First-principles data

r2SCAN+U+rVV10 gives the (110) surface of FeReO5 [Cc] (remark: perhaps lowered by a distortion) a surface energy of 0.48 J/m2.
r²SCAN gives Pd6B [R-3] a density of 10.95 g/cm³, an energy above competing phases of 19 meV/atom, a cohesive energy of 4.58 eV/atom and a states at Fermi level of 0.46 per eV per atom.